First-principles data

Formula; Space group; Functional; Remark; Net magnetic moment [μB per atom]
Rb2Sn2S3; No. 199; r²SCAN+rVV10; -; 0.0
BaAl2Te4; Ama2; r²SCAN+rVV10; -; 0.0
Ca3Pb4Hg3S10; No. 6; r2SCAN; -; 0.0
orthorhombic HoAlO3; -; HSE06; 4f moments left out; 0.0
AsI3; No. 43; r²SCAN+D4; -; 0.0
Li4CdIrO6; No. 5; r2SCAN; -; 0.0
KRhO2; No. 166; r2SCAN; -; 0.0
KMnCr2Te3; No. 6; PBE; -; 0.0
L21 Cu2ZrIn; -; r2SCAN; -; 0.0
ZrI2; P-1; r²SCAN+D3; -; 0.0
SrSiN2; No. 19; r2SCAN; -; 0.0
Lu3AuO6; C2/m; r2SCAN; -; 0.0
MnSiTeO6; No. 149; r²SCAN+U+rVV10; -; 0.0
Ti2VMnOs4; No. 123; r2SCAN; -; 0.5
Rb2MgPb4; No. 36; PBE; -; 0.0
Ra2SrWO6; No. 87; PBEsol; -; 0.0
Cr2O3F3; No. 146; r²SCAN+U; the magnetic order is undecided; 0.4
Ba3MgPa2O9; P-3m1; r2SCAN; -; 0.0
Sr2ZrF8; No. 121; r2SCAN; -; 0.0
Pb2CdRuO6; No. 12; r2SCAN; -; 0.2
Li3Ba2Ca; No. 194; r2SCAN; -; 0.0
La2MnAlO6; No. 139; r2SCAN; -; 0.0
La2PtSi3; No. 70; r2SCAN; -; 0.0
RuRh2PtAl4; No. 123; r2SCAN; -; 0.0
RhF7; No. 42; r2SCAN; -; 0.0
Li2AgAs; No. 63; r²SCAN+rVV10; -; 0.0
Eu2Pd5Au; No. 123; r2SCAN; the magnetic order is undecided; 0.0
TlBaLaCuO5; No. 4; r2SCAN; -; 0.0
Sc6ZnGa; P-6m2; r2SCAN; -; 0.3
Mn2O3; No. 15; r²SCAN+U; -; 0.0
LaAuZn; P63/mmc; r2SCAN; -; 0.0
TeO2; No. 29; r2SCAN; -; 0.0